Simulation summary

Neutral V_N in Ba₂Ni₂CuN₂ (space group Cmce) was studied in r2SCAN meta-GGA, where its vacancy-induced change in total magnetic moment equals 0.87 μB.
Neutral V_Gd in BaSrGdBiO₆ (space group P1̄) was studied in r2SCAN meta-GGA, where its vacancy-induced change in total magnetic moment equals 8 μB.
Within r2SCAN meta-GGA, neutral V_N in ScZr₄N₆ (space group C2/m) is found to have a vacancy-induced change in total magnetic moment of 0.00 μB.
Within r2SCAN meta-GGA, neutral V_Rh in bowieite (Rh₂S₃) is found to have a vacancy-induced change in total magnetic moment of 0.00 μB.
Within r2SCAN meta-GGA, neutral V_N in Sc₈ZrN₆ (space group R3̄) is found to have a vacancy-induced change in total magnetic moment of 0.00 μB.
Neutral V_O in Sr₆YAl(BO₃)₆ (space group R3̄) was studied in r2SCAN meta-GGA, where its vacancy-induced change in total magnetic moment equals 0.00 μB.
A neutral N vacancy in ZnSc3N2 (space group P63/mmc) was studied in r2SCAN meta-GGA, where its vacancy-induced change in total magnetic moment equals -1.34 μB.
Within HSE06 hybrid DFT, neutral V_O in HfSnO₄ (space group P2/c) is found to have a vacancy-induced change in total magnetic moment of 0.00 μB.
Within r2SCAN+rVV10, neutral V_Sn in K₂Pt₂Sn (space group C2/c) is found to have a vacancy-induced change in total magnetic moment of 0.00 μB.
Within r2SCAN meta-GGA, neutral Vac_C in V₅Ga₂C₃ (space group R3̄m) is found to have a vacancy-induced change in total magnetic moment of 0.00 μB.
Within r2SCAN meta-GGA, neutral V_N in Co₃CdN (space group Pm3̄m) is found to have a vacancy-induced change in total magnetic moment of 1.24 μB.
Neutral V_O in CoAs₂O₆ (space group P3̄1m) was studied in r2SCAN+U, where its vacancy-induced change in total magnetic moment equals 0.00 μB.
A neutral O vacancy in AgZn2BO4 (space group I-42m) was studied in HSE06 hybrid DFT, where its vacancy-induced change in total magnetic moment equals 0.00 μB.
Neutral V_N in Sr₂Si₅N₈ (space group Pmn2₁) was studied in r2SCANh, where its vacancy-induced change in total magnetic moment equals 1 μB.
Neutral V_Br in Rb₂SbBr₅ (space group Pnma) was studied in r2SCAN+rVV10, where its vacancy-induced change in total magnetic moment equals 1 μB.
Within r2SCAN meta-GGA, neutral V_Cd in CdZn₂S₃ (space group Cc) is found to have a vacancy-induced change in total magnetic moment of 0.00 μB.
Neutral V_Te in AgCu₃In₄Te₈ (space group P1) was studied in r2SCAN+rVV10, where its vacancy-induced change in total magnetic moment equals 0.00 μB.
Within r2SCAN+rVV10, neutral V_Te in CuCd₂GaTe₄ (space group I4̄) is found to have a vacancy-induced change in total magnetic moment of 0.00 μB.
Within r2SCAN+rVV10, neutral V_Te in CsPr₂Ag₃Te₅ (space group Cmcm) (remark: 4f moments left out) is found to have a vacancy-induced change in total magnetic moment of 0.00 μB.
Within r2SCAN meta-GGA, neutral V_O in ordered AgIn₀.₅Ga₀.₅O₂ (space group C2/m) is found to have a vacancy-induced change in total magnetic moment of 0.00 μB.
Neutral V_C in HfTi₂C₃ (space group P3̄m1) was studied in r2SCAN meta-GGA, where its vacancy-induced change in total magnetic moment equals 0.00 μB.
Neutral V_Cu in Cu₂MgIn₂S₅ (space group Cm) was studied in r2SCAN meta-GGA, where its vacancy-induced change in total magnetic moment equals 0.04 μB.
A neutral S vacancy in Ag3AsS4 (space group Pmn21) was studied in r2SCAN meta-GGA, where its vacancy-induced change in total magnetic moment equals 0.00 μB.
A neutral O vacancy in CaLaFeTiO6 (space group P21) was studied in r2SCAN meta-GGA, where its vacancy-induced change in total magnetic moment equals 1.03 μB.
Within r2SCAN meta-GGA, neutral V_Cu in Ca₂PtCu (space group P2₁/m) is found to have a vacancy-induced change in total magnetic moment of 0.00 μB.
Within r2SCAN+rVV10, a neutral Bi vacancy in Ba2BiFeSe5 (space group Pnma) is found to have a vacancy-induced change in total magnetic moment of 1 μB.
Neutral V_Zr in ZrSnO₄ (space group Cmmm) was studied in r2SCAN meta-GGA, where its vacancy-induced change in total magnetic moment equals 0.00 μB.
Within r2SCAN meta-GGA, neutral V_Bi in BiInS₂ (space group P2₁/m) is found to have a vacancy-induced change in total magnetic moment of 0.00 μB.
Within HSE06 hybrid DFT, neutral V_O in ilmenite MgTiO₃ is found to have a vacancy-induced change in total magnetic moment of 0.00 μB.
Within r2SCAN meta-GGA, neutral V_Cd in ordered Cd₀.₅Zn₀.₅SiAs₂ (space group I4̄) is found to have a vacancy-induced change in total magnetic moment of 0.00 μB.
Neutral Vac_V in tetragonal LaVO₄ (space group I4₁/amd) was studied in r2SCAN meta-GGA, where its vacancy-induced change in total magnetic moment equals 1 μB.
Neutral V_O in CsSmW₂O₈ (space group C2/c) was studied in r2SCAN meta-GGA (remark: 4f moments left out), where its vacancy-induced change in total magnetic moment equals 0.00 μB.